Computed values

binary-encounter-Bethe (BEB) theory on Hartree-Fock orbitals with an ωB97M-V threshold gives gaseous BH(OMe) (name: hydrido(methoxo)boron) (remark: not checked against measurements) an electron-impact ionisation rate coefficient for Maxwellian electrons at kT = 2 eV of 2.9e-16 m³/s, an electron-impact ionisation rate coefficient for Maxwellian electrons at kT = 3 eV of 1.7e-15 m³/s, an electron-impact ionisation rate coefficient for Maxwellian electrons at kT = 5 eV of 8.8e-15 m³/s and an electron-impact ionisation rate coefficient for Maxwellian electrons at kT = 10 eV of 4.3e-14 m³/s.
binary-encounter-Bethe (BEB) theory on Hartree-Fock orbitals with an ωB97M-V threshold predicts that gaseous AlH2I (name: dihydridoiodoaluminium) (remark: not checked against measurements) has an electron-impact ionisation rate coefficient for Maxwellian electrons at kT = 2 eV of 4.2e-16 m³/s, an electron-impact ionisation rate coefficient for Maxwellian electrons at kT = 3 eV of 3.2e-15 m³/s, an electron-impact ionisation rate coefficient for Maxwellian electrons at kT = 5 eV of 1.9e-14 m³/s and an electron-impact ionisation rate coefficient for Maxwellian electrons at kT = 10 eV of 8.3e-14 m³/s.
binary-encounter-Bethe (BEB) theory on Hartree-Fock orbitals with an ωB97M-V threshold gives gaseous Ga(EtCp)Me2 (name: (ethylcyclopentadienyl)dimethylgallium) (remark: not checked against measurements) an electron-impact ionisation rate coefficient for Maxwellian electrons at kT = 2 eV of 9.8e-16 m³/s, an electron-impact ionisation rate coefficient for Maxwellian electrons at kT = 3 eV of 6.3e-15 m³/s, an electron-impact ionisation rate coefficient for Maxwellian electrons at kT = 5 eV of 3.6e-14 m³/s and an electron-impact ionisation rate coefficient for Maxwellian electrons at kT = 10 eV of 1.8e-13 m³/s.
binary-encounter-Bethe (BEB) theory on Hartree-Fock orbitals with an ωB97M-V threshold predicts that gaseous IrMe2 (name: dimethyliridium) (remark: not checked against measurements; Hartree-Fock's electronic state may differ from DFT's) has an electron-impact ionisation rate coefficient for Maxwellian electrons at kT = 2 eV of 5.1e-16 m³/s, an electron-impact ionisation rate coefficient for Maxwellian electrons at kT = 3 eV of 3.5e-15 m³/s, an electron-impact ionisation rate coefficient for Maxwellian electrons at kT = 5 eV of 2e-14 m³/s and an electron-impact ionisation rate coefficient for Maxwellian electrons at kT = 10 eV of 9.7e-14 m³/s.